Calculated properties

With TM, we obtain for Bi substituting for Zn in ZnBF5 (C2/c) (1 in 4) (remark: doubtful: it includes the strain energy of another functional's geometry) a substitution energy of 1.8 eV.

With DFT (LDA), we obtain for Si_C in Zr2NbCN2 (P-3m1) (doped with 25% silicon) a DOS within ~0.4 eV of E_F of 0.349 states/eV per atom.

Calculations on neutral V_O (site 4 of 6) in RbMnO2 (P-1) (24 atoms per supercell) with DFT-PBEsol (remark: not the ground state; doubtful: the run may have ended in a false, metastable or unconverged electronic or spin state) yield a theoretical largest eigenvalue gap in the neighborhood of the Fermi level of 0.386 eV and a theoretical E_gap (HOMO-LUMO) of 0.386 eV.

With DFT-PBEsol, we obtain for YZrBi(100) surface (P4/nmm) (film thickness 10.8 Å) a DOS within ~0.2 eV of E_F of 1.056 states/eV per atom.

Calculations on CoIn6 (P4/mmm) with DFT-r2SCAN yield a DOS within ~0.4 eV of E_F of 0.551 states/eV per atom.

Calculations on neutral V_Pd (site 4 of 5) in Mn3Pd12Sb (P4/mmm) (32 atoms per supercell) with BEEF-vdW yield a DOS within ~0.4 eV of E_F of 0.719 states/eV per atom, a spin polarisation near the Fermi level of 4.71 %, a total magnetization of the cell of 27.31 Bohr magnetons and a maximum local spin moment of 4.000 Bohr magnetons.

With BEEF-vdW, we obtain for Y3WO7 (C2221) a DOS within ~0.4 eV of E_F of 0.261 states/eV per atom.

With r2SCAN+rVV10, we obtain for Sn_Rh in KRhTe2 (R3m) (sublattice concentration 1/7) (remark: doubtful: the moment doesn't fit the electron count, so bands are partly filled on this k-mesh) a theoretical largest eigenvalue gap in the neighborhood of the Fermi level of 0.572 eV and a theoretical E_gap (HOMO-LUMO) of 0.000 eV.

Calculations on S_Cl (site 3 of 3) in a sheet of VNICl3 (doped with 5.56% sulfur) with DFT-r2SCAN yield a height difference Δz between the highest and lowest atoms of 5.787 Å, an average nearest-neighbor distance at the doped site of 2.141 Å and a relative change in area per atom of 0.037 %.

With r2SCAN+rVV10, we obtain for a neutral Sn vacancy in NbNiSn (P63/mmc) (36-atom cell) a DOS within ~0.4 eV of E_F of 0.781 states/eV per atom.

With DFT-r2SCAN, we obtain for Ag_Pd (next to 12 Cu) in Pd3Cu7 (P-1) (sublattice concentration 1/9) a cell length a of 3.744 Å, a unit cell dimension b of 5.199 Å, a length of lattice vector c of 6.935 Å, an average bond length at the dopant site (12 nearest neighbors) of 2.631 Å and a lattice volume change on a per-atom basis of 0.520 %.

With DFT-PBEsol, we obtain for neutral V_C (site 1 of 2) in Zr4GaC3 (P6_3/mmc) (48-atom simulation cell, with respect to the elemental phases) an E_f of 1.7 eV.